{"formula": "wurtzite AlN with Y on 8.33% of the cation sites", "case": "(0001) film at +2% biaxial strain, one quasi-random Al44Y4N48 cell, uniform polarization reversal through the layered hexagonal structure", "xc": "r2SCAN+rVV10", "remark": "not checked against measurements", "ferroelectric switching barrier [meV per formula unit]": 270.4, "total energy change on polarization reversal with the dopant configuration frozen [meV per formula unit]": 0.5}